Simulation summary

According to r²SCAN+D3(BJ), monoclinic Te2O2SeS [Pm] (remark: doubtful) has a conduction-band effective mass of 0.27 m_0.